Computed values

| crystal | space group | method | incompressibility [GPa] |
|---|---|---|---|
| ordered InTe$_{0.5}$Se$_{0.5}$ | P4/mmm, tetragonal | MACE-MPA-0 (machine-learned potential) | 40 |
| Pt-Ni-Pd compound Pt$_{2}$Ni$_{2}$Pd | Cm, monoclinic | EAM (force field) | 224 |